Calculated properties

compound; case; functional; ⁶⁹Ga nuclear quadrupole coupling eQV_zz/h [MHz]; spin density integrated over the atom's Voronoi cell [electrons]
wurtzite gallium nitride; Mn–O defect pair (Mn_Ga–O_N), charge 0, spin 5/2, about Cs symmetry, nucleus: Ga with 4 N at 1.92 to 1.96 Å, 3.17 Å from the atom with the most spin, mean of 2 alike; PBEsol on HSE06 geometries; -8.40; 0.011